First-principles data

Task: estimate the DFT-PBEsol result for monoclinic TaAgLi2SeS3 (Cm) (ordering with Cm symmetry, 50% of pairs unlike).
Answer: energy relative to the Cm order with 100% unlike pairs 196.4 meV/atom